{"formula": "AuPbTeF", "sg": "P4/nmm", "case": "pressurized to 6 GPa", "xc": "DFT (PBEsol)", "minimum optical phonon frequency ω_min at the Γ point (imaginary modes negative) [cm⁻¹]": 17.82}
{"formula": "8H-SiC", "sg": "P63mc", "case": "+1.5% uniaxial strain along [0001]", "experiment": "unstrained SiC (4H, P63mc): thermal conductivity = 4.9 W/(cm K) (300 K), thermal conductivity = 345 W/(m K) (single crystal, along c, 300 K, semi-insulating); unstrained SiC (6H, P63mc): thermal conductivity = 4.9 W/(cm K) (in the basal plane, 298 K)", "xc": "DFT (PBEsol)", "minimum optical phonon frequency ω_min at the Γ point (imaginary modes negative) [cm⁻¹]": 108.8, "average lattice thermal conductivity at 300 K [W/(m K)]": 320.0, "basal-plane (⊥ c) lattice thermal conductivity at T = 300 K [W/(m K)]": 357.3, "lattice thermal conductivity parallel to c (300 K) [W/(m K)]": 245.4, "directionally averaged lattice thermal conductivity at 300 K without isotope scattering [W/(m K)]": 360.0}
{"formula": "Be2Zn4S2Te3Se", "sg": "C2", "xc": "r2SCAN+D3(BJ)", "orientationally averaged effective hole mass (harmonic average) [m_e]": 0.322}
{"formula": "delafossite RhPdO2", "xc": "WC+SOC", "density of states N(E) averaged over approximately EF ± 0.2 eV [states/eV per atom]": 0.172, "avg. Fermi velocity vF [10⁵ m/s]": 5.123}
{"formula": "ZnIn2SnN4", "sg": "I-4", "xc": "N12", "calculated energy band gap [eV]": 0.00}
{"formula": "ordered In0.75Ga0.25Sb", "sg": "P-43m", "xc": "LC-ωPBE", "calculated direct band gap [eV]": 4.321}
{"formula": "CuZnSb", "sg": "Cmcm", "case": "lattice fixed to that of CuZnBi", "xc": "DFT (LDA)", "density of states N(E) averaged over approximately EF ± 0.2 eV [states/eV per atom]": 0.287}
{"formula": "AgZn2InS4", "sg": "I-42m", "xc": "PET-MAD-S 1.6 (machine-learned potential)", "volume per atom [Å^3/atom]": 21.9}
{"formula": "MoPt", "sg": "Pmma", "case": "+1% strain along the [001] axis, no transverse cell relaxation", "xc": "OFR2", "density of states N(E) averaged over approximately EF ± 0.2 eV [states/eV per atom]": 0.703, "avg. Fermi velocity vF [10⁵ m/s]": 3.817, "strain energy [meV atom⁻¹]": 2.112, "uniaxial stress (tension positive) [GPa]": 4.908}
{"formula": "Mg6S2Te3Se", "sg": "P1", "xc": "HISS", "volume per atom [Å^3/atom]": 28.2}
{"formula": "BaPdAgCd", "sg": "R3m", "case": "on the lattice of BaPdAgIn", "xc": "DFT (PBEsol)", "ab-plane ρ × λ [10⁻¹⁶ Ω m²]": 14.13, "c-axis resistivity scaling figure of merit (ρ0λ) [10⁻¹⁶ Ω m²]": 28.39}
{"formula": "InTe", "sg": "Fm-3m", "case": "-3% uniaxial strain along [111], other dimensions held", "xc": "N12", "density of states N(E) averaged over approximately EF ± 0.2 eV [states/eV per atom]": 0.465, "avg. Fermi velocity vF [10⁵ m/s]": 9.886, "strain energy [meV atom⁻¹]": 5.452, "uniaxial stress (tension positive) [GPa]": -1.854}